First-principles data

When the reaction [C2H3O2]* + MoO2Cl2 → Cl* + [C2H3O2]MoO2Cl at a full inhibitor layer of acetic acid (bound by AcOH + OH* → C2H3O2* + H2O; 3.4 per nm²) on a-WO3 with 4.1 OH/nm² (W native oxide model) (A = 1.46 nm² per cell) is calculated with HSE06-D3(BJ)//r2SCAN+rVV10 (remark: not checked against measurements; one patch of a glass that a learned potential made), the apparent barrier (transition state vs. separated reactants) is 1.24 eV, the transition-state energy relative to the adsorbed state is 2.30 eV, the reaction energy to the adsorbed products, relative to the separated reactants is -0.33 eV and the reaction energy from the separated reactants to the separated products is 0.12 eV.
We ran ωB97M-V//r2SCAN+rVV10 on the reaction Mo(CO)6 → Mo(CO)5* + CO at a full inhibitor layer of ethanethiol (bound by EtSH + OH* → C2H5S* + H2O; 4.5 per nm²) on amorphous Al2O3 with 7.2 OH per nm² (1.11 nm² cell) (remark: not checked against measurements; from a constrained structure, not a true saddle; one patch of a glass that a learned potential made; the slab has a lower form) and found that its apparent barrier (transition state vs. separated reactants) is 2.24 eV and its transition-state energy relative to the adsorbed state is 2.79 eV.